Sr2CdOsO6 (space group Fm-3m, No. 225)
functional: PBE
computed energy band gap: 0.0 eV

ditantalum pentoxide (space group Cmmm, No. 65), under biaxial strain of +3% in the (001) plane, other dimensions fixed
functional: HSE06@PBE
computed energy band gap: 3.9 eV
measured: Ta2O5 (phase not stated): band gap = 4.0 eV (n-type)

ThTi2O6 (space group C2/c)
functional: r²SCAN
computed energy band gap: 3.7 eV

diantimony tritelluride, sheet
functional: PBEsol
computed energy band gap: 0.7 eV

InGaSe3 (space group Cm, No. 8)
functional: HSE06@PBE
computed energy band gap: 0.9 eV

mercury(II) sulfide (space group P63mc, No. 186), under biaxial strain of +2.25% in the (0001) plane, other dimensions fixed
functional: PBE
computed energy band gap: 0.0 eV
measured: unstrained HgS (P3121): band gap = 2.0 eV (red form)

TaNbO5 (space group Pm, No. 6), -1.5% strain applied along the [100] axis
functional: PBE0
computed energy band gap: 3.8 eV

cubic barium metatitanate
functional: GW (G₀W₀@PBE)
computed energy band gap: 3.0 eV
measured: band gap = 3.41 eV (thermal gap from high-temperature equilibrium conductivity (above 600 C), conductivity minimum vs PO2)

HfPtSi (space group Pnma), +3.6% biaxial strain in the (001) plane, other dimensions held
functional: PBEsol
computed energy band gap: 0.0 eV

SnSe2O6 (space group P21/c, No. 14)
functional: PBE0+D3(BJ)-ATM
computed energy band gap: 5.2 eV

HfGeZr2O8 (space group P1, No. 1), +0.75% strain applied along the [100] axis
functional: PBE
computed energy band gap: 4.0 eV

Ga5AlP2As4 (space group R3, No. 146), 4 GPa
functional: r²SCAN
computed energy band gap: 1.5 eV

CuPt-ordered In0.5Ga0.5Sb (space group R3m, No. 160), 4 GPa
functional: r²SCAN
remark: doubtful: the gap is so narrow that the bands may be crossed or inverted
computed energy band gap: 0.1 eV
measured: In0.5Ga0.5Sb (alloy, F-43m) at ambient pressure: band gap = 0.34 eV

ordered Sn0.25Si0.75O2 (space group C2/m, No. 12), -2% strain applied along the [010] axis
functional: HSE06@PBE
computed energy band gap: 5.3 eV

anatase (titanium(IV) oxide)
functional: r²SCAN
computed energy band gap: 2.5 eV
measured: band gap = 3.21 eV (anatase, indirect)

Ag3In2Sn (space group P4/mmm, No. 123), +2.25% strain applied along the [100] axis
functional: PBEsol
computed energy band gap: 0.0 eV